a single Ag adatom at a B step (with a triangular microfacet) of Hf(0001) by r²SCAN+rVV10 (remark: the slab's magnetism may be an artefact) -> E_step − E_terrace (adatom at the lower step edge) -0.335 eV
a single Ru adatom at a B step (with a triangular microfacet) of Ag(111) by r²SCAN+rVV10 (remark: the adatom is metastable, as it's lower once it enters or rearranges the surface) -> E_step − E_terrace (adatom at the lower step edge) -0.873 eV
a single Ru adatom at a B step (with a triangular microfacet), with Ni in every third site of its edge, of Ru(0001) by PBEsol (remark: functionals disagree on its spin; the added element's arrangement is assumed) -> E_step − E_terrace (adatom at the lower step edge) -0.615 eV
single Sn adatom at a close-packed step on the Mo(110) surface by RPBE -> E_step − E_terrace (adatom at the lower step edge) -0.591 eV